Simulation summary

- tetragonal In2NaPS2 (No. 119), compare: mixture: RPBE against the same mixture RPBE energy relative to the mixture of competing phases -10 meV per atom
- tetragonal Th3Pb2O8 (No. 139), compare: mixture: RPBE against the same mixture RPBE energy relative to the mixture of competing phases 20 meV per atom
- B2 CuSc, compare: mixture: RPBE against the same mixture RPBE energy relative to the mixture of competing phases -40 meV per atom
- orthorhombic rubidium tetraselenotungstate (No. 62), compare: mixture: RPBE against the same mixture RPBE energy relative to the mixture of competing phases -119 meV per atom
- NaCu3O4 (Pm-3n), compare: mixture: RPBE against the same mixture RPBE energy relative to the mixture of competing phases 53 meV per atom
- hexagonal OsHfAs (No. 189), compare: mixture: RPBE against the same mixture RPBE energy relative to the mixture of competing phases 131 meV per atom
- orthorhombic ordered PtSn0.5Si0.5 (No. 59), compare: mixture: RPBE against the same mixture RPBE energy relative to the mixture of competing phases 24 meV per atom